Mg2CrSO8 (space group Amm2) / DD-r²SCANH / calculated band gap Eg 5.2 eV
Cd2HgBeS4 (space group Pmm2) / DFT (PBEsol) / min. optical phonon freq. at Γ (imag. as negative) 31.67 cm⁻¹